Computed values

* La1 Mg1 N1 S1 [R3m]: r2SCAN volume 18.3 Å³ per atom